Simulation summary

Co (110) surface in Fm-3m, #225, 4.9 Å thin film by SevenNet-0 (machine-learned potential) → surface energy γ 2.45 J/m^2 [experiment: Co (Fm-3m): mean surface energy 2.282 J/m² (high temperature, near melting point)]
B6N5P in R3, #146, O substitutional on N (ON) (site 2 of 3), 1/20 substitution by r2SCAN meta-GGA → lattice constant a 4.618 Å, unit cell dimension c 13.52 Å, mean distance between the dopant and its 4 nearest neighbours 1.697 Å, relative change in mean atomic volume 1.180 %